Computed values

surface reaction MoOF_ads → MoF_ads + O_ads on single-crystal Mo(321) by RPBE//rev-vdW-DF2 → energy barrier for the surface reaction from the adsorbed initial state 0.36 eV
surface reaction RuH2(PF3)_ads → RuH(PF3)_ads + H_ads on single-crystal Ru(0001) by rev-vdW-DF2 (remark: this method missed its lab check; the barrier may be too low, as DFT didn't follow the whole path) → energy barrier for the surface reaction from the adsorbed initial state 0.09 eV